The reaction NH2* + PhSH → SPh* + NH3 (PhSH = benzenethiol) on NH2/NH-terminated amorphous Si3N4 (4.3 NH2/nm², 4.3 NH/nm²) (A = 1.16 nm², P = 10 Pa) was studied in transition-state theory on r2SCAN+rVV10 (remark: this method missed its lab check on sticking probabilities; a lower path may exist; its edge-sharing tetrahedra may be unusually reactive; one patch of a glass that a learned potential made; the slab has a lower form), where its log10 of the net rate per site in s⁻¹ at 150 °C, ignoring competing reactions equals -4.9, its log10 of the net rate per site in s⁻¹ at 250 °C, ignoring competing reactions equals -4.2, its log10 of the net rate per site in s⁻¹ at 350 °C, ignoring competing reactions equals -3.7 and its log10 of the net rate per site in s⁻¹ at 450 °C, ignoring competing reactions equals -3.3.

The reaction Hthd → thd* + H* (by O-H scission, opening one of the surface's Si-O bonds; Hthd = 2,2,6,6-tetramethyl-3,5-heptanedione (enol)) on methylated a-SiO2 slab modeling SiOCH, bearing 2.8 Si-CH3 groups and 1.4 OH groups per nm² (A = 1.45 nm², P = 10 Pa) was studied in transition-state theory on ωB97M-V//r2SCAN+rVV10 (remark: r2SCAN+rVV10 missed its lab check on sticking probabilities; one patch of a glass that a learned potential made; the product can fall back, so it assumes a further step that takes 1 s; the slab may have a lower form; with estimated vibrations), where its log10 of the net rate per site in s⁻¹ at 150 °C, ignoring competing reactions equals -13.3, its log10 of the net rate per site in s⁻¹ at 250 °C, ignoring competing reactions equals -13.8, its log10 of the net rate per site in s⁻¹ at 350 °C, ignoring competing reactions equals -14.2 and its log10 of the net rate per site in s⁻¹ at 450 °C, ignoring competing reactions equals -14.4.